Calculated properties

C24H18CuN2O8 [No. 2] by r2SCAN+rVV10 => H–O nearest-neighbor distance 1.00 angstrom, H–C nearest-neighbor distance 1.08 angstrom, C–O nearest-neighbor distance 1.27 angstrom, N–C nearest-neighbor distance 1.34 angstrom, closest C–C contact distance 1.38 angstrom, N–Cu nearest-neighbor distance 1.97 angstrom